Simulation summary

formula & symmetry & case & functional & net magnetic moment [μB per atom] \\
\hline
MoVS$_{3}$Se & P3m1, no. 156 & -3.6% (0001) biaxial strain & DFT-LDA & 0.00 \\